compound & space group & case & method & remark & result \\
\hline
Ge$_2$BiSb$_3$Te$_8$ & Cm, #8 & - & MACE-MPA-0 (machine-learned potential) & - & volume 34 Å³ per atom \\
SnMgO$_2$ & P4mm, #99 & - & DFT-LDA & - & volume 17 Å³ per atom \\
Ru$_2$NiAl$_3$ & Pmmm, #47 & - & rev-vdW-DF2 & - & density of states within about 0.4 eV of the Fermi level 0.363 states/eV per atom \\
CdMg2ZnTe4 & Cm & - & MACE-MPA-0 (machine-learned potential) & - & volume 34 Å³ per atom \\
Ni$_3$SO$_6$ & R3, #146 & spins ferromagnetic & r²SCAN & doubtful: it includes the strain energy of another functional's geometry & formation energy -1.0 eV per atom \\
ordered Cd$_{0.75}$Zn$_{0.25}$S & Pm, #6 & -1% biaxial strain in the (001) plane & Stillinger-Weber (force field) & - & volume 23 Å³ per atom \\
C40 tantalum disilicide & - & - & GGA-PBE & - & density of states within about 0.2 eV of the Fermi level 0.364 states/eV per atom \\
hafnium trichloride & R$\bar{3}$, #148 & - & rev-vdW-DF2 & - & volume 23 Å³ per atom \\